Simulation summary

At the HSE06 level, tetragonal Ag2MgSiS4 (space group I-42m, No. 121) shows a formation energy of -0.76 eV per atom.
At the r2SCAN+rVV10 level, Au3InSb2 (space group Cmcm) shows a formation energy of -0.08 eV per atom.
According to r2SCAN+rVV10, FeCo5Ga2 (space group I4/mmm) has a formation energy of -0.14 eV per atom.
At the r2SCAN level, triclinic Be8Al8VSi7N24 (space group P1, No. 1) shows a formation energy of -1.40 eV per atom.
At the r2SCAN level, trigonal Cs2Ga2Sb2O7 (space group P-3m1, No. 164) shows a formation energy of -1.85 eV per atom.
According to r2SCAN, monoclinic Li2Al2Se3S (space group C2, No. 5) has a formation energy of -1.31 eV per atom.
At the r2SCAN level, Sc3Mg3In2 (space group P4/mmm) shows a formation energy of -0.29 eV per atom.
At the HSE06 level, tetragonal RaCaTi2O6 (space group P4/mmm, No. 123) shows a formation energy of -3.14 eV per atom.
According to r2SCAN, Ni3Sn-type GdAl3 has a formation energy of -0.46 eV per atom.
At the r2SCAN level, tetragonal TiTaO4 (space group I41md, No. 109) shows a formation energy of -3.15 eV per atom.
At the r2SCAN+rVV10 level, tetragonal In2SiTe4 (space group I-4, No. 82) shows a formation energy of -0.09 eV per atom.
At the r2SCAN+rVV10 level, rhombohedral TlTbTe2 (space group R-3m, No. 166) shows a formation energy of -1.24 eV per atom.